DFT results

Task: estimate the r2SCAN meta-GGA result for YZrGa3 [Immm].
Answer: computed bandgap 0.00 eV

Q: What does r2SCAN meta-GGA give for calcium zinc germanide (Ca₃Zn₄Ge₄) [Immm]?
A: The net magnetization is 0.00 μB/atom.

Task: estimate the r2SCAN meta-GGA result for LiTaO2 [P63/mmc].
Answer: crystal density 9.63 g/cm³, energy relative to the most stable decomposition products -28 meV per atom and E_coh per atom 6.39 eV per atom

Task: estimate the optB86b-vdW result for yttrium carbide (YC) [C2/m].
Answer: net magnetization 0.00 μB/atom

Q: What does r2SCANh give for Sr₂Ti₆O₁₁N₂ [C2/m]?
A: The computed bandgap is 2.75 eV.

Task: estimate the r2SCAN meta-GGA result for AuGeTe [P2₁3].
Answer: V/N 23.5 A^3/atom

Q: What does linear response in PBEsol give for Ho3N2Se [P63/mmc]?
A: The electron-phonon coupling parameter λ_el-ph is 0.23.

Task: estimate the r2SCAN+rVV10 result for Au12TlSn6 [R-3].
Answer: V/N 21.9 A^3/atom